Simulation summary

Compound & Symmetry & Theory & Cell volume per atom [Å^3/atom] \\
\hline
Ta2NbC3 & Immm & GGA-PBEsol & 11.0 \\
SiGe & Ama2, no. 40 & PET-MAD-S 1.6 (machine-learned potential) & 21.4 \\
Zr2NiPdSn2 & P-4m2 & PW91 & 20.6 \\
SnSiO$_4$ & Pmn2$_1$, no. 31 & SevenNet-l3i5 (machine-learned potential) & 10.2 \\